[r2SCAN + SOC] tetragonal InS (space group I4/mmm, #139), n-type conduction (remark: The undoped crystal's own electrons and holes change the coefficient by 10 μV/K or more up to 10¹⁹ per cm³ at 600 K and up to 10²⁰ at 900 K, and the second set's often at heavier doping and lower temperature too. Those values hang on the gap, and on giving electrons and holes the same relaxation time. r2SCAN usually makes a gap too narrow. HSE06 gives these bands a gap of 0.63 eV): thermopower at 600 K for a doping level of 1e+18 cm⁻³ = -60 μV K⁻¹, thermopower at 600 K for a doping level of 1e+19 cm⁻³ = -296 μV K⁻¹, thermopower at 600 K for a doping level of 1e+20 cm⁻³ = -176 μV K⁻¹, thermopower at 600 K for a doping level of 1e+21 cm⁻³ = -53 μV K⁻¹
[r2SCAN + SOC] Cu2CdGeTe3Se (space group Cm), electrons (remark: The undoped crystal's own electrons and holes change the coefficient by 10 μV/K or more up to 10¹⁹ per cm³ at 300 K, up to 10¹⁹ at 600 K and up to 10²⁰ at 900 K, and the second set's often at heavier doping and lower temperature too. Those values hang on the gap, and on giving electrons and holes the same relaxation time. r2SCAN usually makes a gap too narrow. HSE06 gives these bands a gap of 0.52 eV): thermopower at 600 K for a doping level of 1e+18 cm⁻³ = -53 μV K⁻¹, thermopower at 600 K for a doping level of 1e+19 cm⁻³ = -106 μV K⁻¹, thermopower at 600 K for a doping level of 1e+20 cm⁻³ = -102 μV K⁻¹
[r2SCAN + SOC] monoclinic BaSnS₂ (space group P2₁/c, #14), positive charge carriers (holes): thermopower at 600 K for a doping level of 1e+18 cm⁻³ = 603 μV K⁻¹, thermopower at 600 K for a doping level of 1e+19 cm⁻³ = 406 μV K⁻¹, thermopower at 600 K for a doping level of 1e+20 cm⁻³ = 224 μV K⁻¹, thermopower at 600 K for a doping level of 1e+21 cm⁻³ = 85 μV K⁻¹
[HSE06 + SOC] monoclinic Ba₂Mg₂As₂O (space group C2/m, #12), n-type conduction: thermopower at 600 K for a doping level of 1e+18 cm⁻³ = -468 μV K⁻¹, thermopower at 600 K for a doping level of 1e+19 cm⁻³ = -274 μV K⁻¹, thermopower at 600 K for a doping level of 1e+20 cm⁻³ = -108 μV K⁻¹
[r2SCAN + SOC] orthorhombic MgCd₂Se₂S (space group Cmc2₁, #36), n-type conduction: thermopower at 600 K for a doping level of 1e+18 cm⁻³ = -365 μV K⁻¹, thermopower at 600 K for a doping level of 1e+19 cm⁻³ = -179 μV K⁻¹, thermopower at 600 K for a doping level of 1e+20 cm⁻³ = -56 μV K⁻¹
[r2SCAN + SOC] rhombohedral RbNdSe₂ (space group R-3m, #166), positive charge carriers (holes): thermopower at 600 K for a doping level of 1e+18 cm⁻³ = 574 μV K⁻¹, thermopower at 600 K for a doping level of 1e+19 cm⁻³ = 378 μV K⁻¹, thermopower at 600 K for a doping level of 1e+20 cm⁻³ = 199 μV K⁻¹, thermopower at 600 K for a doping level of 1e+21 cm⁻³ = 85 μV K⁻¹
[HSE06 + SOC] tetragonal CaPdF₄ (space group I4/mcm, #140), positive charge carriers (holes) (remark: The holes are so heavy that they may hop rather than move in bands, which the calculation assumes): thermopower at 600 K for a doping level of 1e+18 cm⁻³ = 853 μV K⁻¹, thermopower at 600 K for a doping level of 1e+19 cm⁻³ = 654 μV K⁻¹, thermopower at 600 K for a doping level of 1e+20 cm⁻³ = 456 μV K⁻¹, thermopower at 600 K for a doping level of 1e+21 cm⁻³ = 256 μV K⁻¹
[HSE06 + SOC] monoclinic Ag₂GeF₆ (space group P2₁/c, #14), positive charge carriers (holes) (remark: The holes are so heavy that they may hop rather than move in bands, which the calculation assumes): thermopower at 600 K for a doping level of 1e+18 cm⁻³ = 873 μV K⁻¹, thermopower at 600 K for a doping level of 1e+19 cm⁻³ = 675 μV K⁻¹, thermopower at 600 K for a doping level of 1e+20 cm⁻³ = 476 μV K⁻¹, thermopower at 600 K for a doping level of 1e+21 cm⁻³ = 276 μV K⁻¹
[r2SCAN + SOC] α-Sr₂P₂O₇, positive charge carriers (holes): thermopower at 600 K for a doping level of 1e+18 cm⁻³ = 724 μV K⁻¹, thermopower at 600 K for a doping level of 1e+19 cm⁻³ = 525 μV K⁻¹, thermopower at 600 K for a doping level of 1e+20 cm⁻³ = 327 μV K⁻¹, thermopower at 600 K for a doping level of 1e+21 cm⁻³ = 134 μV K⁻¹
[HSE06 + SOC] monoclinic MgZn₂Se₃ (space group Cc, #9), positive charge carriers (holes): thermopower at 600 K for a doping level of 1e+18 cm⁻³ = 628 μV K⁻¹, thermopower at 600 K for a doping level of 1e+19 cm⁻³ = 431 μV K⁻¹, thermopower at 600 K for a doping level of 1e+20 cm⁻³ = 241 μV K⁻¹, thermopower at 600 K for a doping level of 1e+21 cm⁻³ = 98 μV K⁻¹
[r2SCAN + SOC] rhombohedral LiAuF₆ (space group R-3, #148), positive charge carriers (holes) (remark: The holes are so heavy that they may hop rather than move in bands, which the calculation assumes): thermopower at 600 K for a doping level of 1e+18 cm⁻³ = 850 μV K⁻¹, thermopower at 600 K for a doping level of 1e+19 cm⁻³ = 651 μV K⁻¹, thermopower at 600 K for a doping level of 1e+20 cm⁻³ = 453 μV K⁻¹, thermopower at 600 K for a doping level of 1e+21 cm⁻³ = 253 μV K⁻¹
[HSE06 + SOC] rhombohedral Zn₄Se₃S (space group R3m, #160), n-type conduction: thermopower at 600 K for a doping level of 1e+18 cm⁻³ = -346 μV K⁻¹, thermopower at 600 K for a doping level of 1e+19 cm⁻³ = -164 μV K⁻¹, thermopower at 600 K for a doping level of 1e+20 cm⁻³ = -49 μV K⁻¹
[r2SCAN + SOC] monoclinic Bi₁₄O₁₆(SeO₄)₅ (space group C2, #5), positive charge carriers (holes) (remark: The holes are so heavy that they may hop rather than move in bands, which the calculation assumes): thermopower at 600 K for a doping level of 1e+18 cm⁻³ = 734 μV K⁻¹, thermopower at 600 K for a doping level of 1e+19 cm⁻³ = 536 μV K⁻¹, thermopower at 600 K for a doping level of 1e+20 cm⁻³ = 339 μV K⁻¹, thermopower at 600 K for a doping level of 1e+21 cm⁻³ = 151 μV K⁻¹
[r2SCAN + SOC] Ba2TiSi2O8 (space group P4bm), electrons: thermopower at 600 K for a doping level of 1e+18 cm⁻³ = -742 μV K⁻¹, thermopower at 600 K for a doping level of 1e+19 cm⁻³ = -543 μV K⁻¹, thermopower at 600 K for a doping level of 1e+20 cm⁻³ = -344 μV K⁻¹, thermopower at 600 K for a doping level of 1e+21 cm⁻³ = -142 μV K⁻¹
[HSE06 + SOC] HgGeTe (space group P3m1), holes: thermopower at 600 K for a doping level of 1e+18 cm⁻³ = -10 μV K⁻¹, thermopower at 600 K for a doping level of 1e+19 cm⁻³ = -10 μV K⁻¹, thermopower at 600 K for a doping level of 1e+20 cm⁻³ = -10 μV K⁻¹, thermopower at 600 K for a doping level of 1e+21 cm⁻³ = -9 μV K⁻¹
[HSE06 + SOC] Ca3GeO (space group Pnma), holes: thermopower at 600 K for a doping level of 1e+18 cm⁻³ = 475 μV K⁻¹, thermopower at 600 K for a doping level of 1e+19 cm⁻³ = 286 μV K⁻¹, thermopower at 600 K for a doping level of 1e+20 cm⁻³ = 137 μV K⁻¹, thermopower at 600 K for a doping level of 1e+21 cm⁻³ = 51 μV K⁻¹
[r2SCAN + SOC] orthorhombic ZnC₄N₆ (space group Pnma, #62), positive charge carriers (holes) (remark: The holes are so heavy that they may hop rather than move in bands, which the calculation assumes): thermopower at 600 K for a doping level of 1e+18 cm⁻³ = 840 μV K⁻¹, thermopower at 600 K for a doping level of 1e+19 cm⁻³ = 641 μV K⁻¹, thermopower at 600 K for a doping level of 1e+20 cm⁻³ = 443 μV K⁻¹, thermopower at 600 K for a doping level of 1e+21 cm⁻³ = 242 μV K⁻¹
[HSE06 + SOC] α-SnS, n-type conduction: thermopower at 600 K for a doping level of 1e+18 cm⁻³ = -433 μV K⁻¹, thermopower at 600 K for a doping level of 1e+19 cm⁻³ = -242 μV K⁻¹, thermopower at 600 K for a doping level of 1e+20 cm⁻³ = -89 μV K⁻¹
[HSE06 + SOC] monoclinic BiInSe₂ (space group C2/m, #12), positive charge carriers (holes): thermopower at 600 K for a doping level of 1e+18 cm⁻³ = 29 μV K⁻¹, thermopower at 600 K for a doping level of 1e+19 cm⁻³ = 31 μV K⁻¹, thermopower at 600 K for a doping level of 1e+20 cm⁻³ = 42 μV K⁻¹, thermopower at 600 K for a doping level of 1e+21 cm⁻³ = 13 μV K⁻¹
[r2SCAN + SOC] orthorhombic TaVO₅ (space group Pnma, #62), n-type conduction: thermopower at 600 K for a doping level of 1e+18 cm⁻³ = -576 μV K⁻¹, thermopower at 600 K for a doping level of 1e+19 cm⁻³ = -380 μV K⁻¹, thermopower at 600 K for a doping level of 1e+20 cm⁻³ = -199 μV K⁻¹, thermopower at 600 K for a doping level of 1e+21 cm⁻³ = -66 μV K⁻¹
[r2SCAN + SOC] orthorhombic Y₂Se₂S (space group Cmcm, #63), positive charge carriers (holes) (remark: The undoped crystal's own electrons and holes change the coefficient by 10 μV/K or more up to 10¹⁸ per cm³ at 900 K, and the second set's often at heavier doping and lower temperature too. Those values hang on the gap, and on giving electrons and holes the same relaxation time. r2SCAN usually makes a gap too narrow. HSE06 gives these bands a gap of 1.27 eV): thermopower at 600 K for a doping level of 1e+18 cm⁻³ = 532 μV K⁻¹, thermopower at 600 K for a doping level of 1e+19 cm⁻³ = 336 μV K⁻¹, thermopower at 600 K for a doping level of 1e+20 cm⁻³ = 158 μV K⁻¹, thermopower at 600 K for a doping level of 1e+21 cm⁻³ = 57 μV K⁻¹
[r2SCAN + SOC] CaMgNiH4 (space group P213), holes: thermopower at 600 K for a doping level of 1e+18 cm⁻³ = 807 μV K⁻¹, thermopower at 600 K for a doping level of 1e+19 cm⁻³ = 608 μV K⁻¹, thermopower at 600 K for a doping level of 1e+20 cm⁻³ = 410 μV K⁻¹, thermopower at 600 K for a doping level of 1e+21 cm⁻³ = 212 μV K⁻¹
[r2SCAN + SOC] tetragonal Ba₃Hf₂O₅S₂ (space group I4/mmm, #139), positive charge carriers (holes): thermopower at 600 K for a doping level of 1e+18 cm⁻³ = 762 μV K⁻¹, thermopower at 600 K for a doping level of 1e+19 cm⁻³ = 563 μV K⁻¹, thermopower at 600 K for a doping level of 1e+20 cm⁻³ = 365 μV K⁻¹, thermopower at 600 K for a doping level of 1e+21 cm⁻³ = 169 μV K⁻¹
[HSE06 + SOC] tetragonal CaC₂ (space group I4/mmm, #139), positive charge carriers (holes): thermopower at 600 K for a doping level of 1e+18 cm⁻³ = 721 μV K⁻¹, thermopower at 600 K for a doping level of 1e+19 cm⁻³ = 523 μV K⁻¹, thermopower at 600 K for a doping level of 1e+20 cm⁻³ = 325 μV K⁻¹, thermopower at 600 K for a doping level of 1e+21 cm⁻³ = 140 μV K⁻¹
[r2SCAN + SOC] monoclinic TlBa₂(OH)₇ (space group C2/c, #15), n-type conduction: thermopower at 600 K for a doping level of 1e+18 cm⁻³ = -503 μV K⁻¹, thermopower at 600 K for a doping level of 1e+19 cm⁻³ = -307 μV K⁻¹, thermopower at 600 K for a doping level of 1e+20 cm⁻³ = -133 μV K⁻¹
[r2SCAN + SOC] triclinic AgZn₃InS₅ (space group P1, #1), n-type conduction: thermopower at 600 K for a doping level of 1e+18 cm⁻³ = -374 μV K⁻¹, thermopower at 600 K for a doping level of 1e+19 cm⁻³ = -188 μV K⁻¹, thermopower at 600 K for a doping level of 1e+20 cm⁻³ = -61 μV K⁻¹
[r2SCAN + SOC] Cd2Sn2AsP3 (space group C2), electrons (remark: The undoped crystal's own electrons and holes change the coefficient by 10 μV/K or more up to 10¹⁸ per cm³ at 900 K, and the second set's often at heavier doping and lower temperature too. Those values hang on the gap, and on giving electrons and holes the same relaxation time. r2SCAN usually makes a gap too narrow. HSE06 gives these bands a gap of 0.99 eV): thermopower at 600 K for a doping level of 1e+18 cm⁻³ = -241 μV K⁻¹, thermopower at 600 K for a doping level of 1e+19 cm⁻³ = -96 μV K⁻¹
[r2SCAN + SOC] trigonal KNaTeO₃·3H₂O (space group P31c, #159), positive charge carriers (holes): thermopower at 600 K for a doping level of 1e+18 cm⁻³ = 781 μV K⁻¹, thermopower at 600 K for a doping level of 1e+19 cm⁻³ = 582 μV K⁻¹, thermopower at 600 K for a doping level of 1e+20 cm⁻³ = 384 μV K⁻¹, thermopower at 600 K for a doping level of 1e+21 cm⁻³ = 180 μV K⁻¹
[r2SCAN + SOC] olivine-type Ca₂GeS₄, n-type conduction: thermopower at 600 K for a doping level of 1e+18 cm⁻³ = -663 μV K⁻¹, thermopower at 600 K for a doping level of 1e+19 cm⁻³ = -465 μV K⁻¹, thermopower at 600 K for a doping level of 1e+20 cm⁻³ = -269 μV K⁻¹, thermopower at 600 K for a doping level of 1e+21 cm⁻³ = -88 μV K⁻¹
[r2SCAN + SOC] ZnPtO3 (space group R-3), electrons: thermopower at 600 K for a doping level of 1e+18 cm⁻³ = -748 μV K⁻¹, thermopower at 600 K for a doping level of 1e+19 cm⁻³ = -550 μV K⁻¹, thermopower at 600 K for a doping level of 1e+20 cm⁻³ = -352 μV K⁻¹, thermopower at 600 K for a doping level of 1e+21 cm⁻³ = -160 μV K⁻¹
[r2SCAN + SOC] monoclinic Cu₂Al₂Te₃S (space group C2, #5), n-type conduction: thermopower at 600 K for a doping level of 1e+18 cm⁻³ = -426 μV K⁻¹, thermopower at 600 K for a doping level of 1e+19 cm⁻³ = -240 μV K⁻¹, thermopower at 600 K for a doping level of 1e+20 cm⁻³ = -132 μV K⁻¹, thermopower at 600 K for a doping level of 1e+21 cm⁻³ = -77 μV K⁻¹
[HSE06 + SOC] tetragonal BaPdF₄ (space group I4/mcm, #140), n-type conduction: thermopower at 600 K for a doping level of 1e+18 cm⁻³ = -724 μV K⁻¹, thermopower at 600 K for a doping level of 1e+19 cm⁻³ = -526 μV K⁻¹, thermopower at 600 K for a doping level of 1e+20 cm⁻³ = -329 μV K⁻¹, thermopower at 600 K for a doping level of 1e+21 cm⁻³ = -144 μV K⁻¹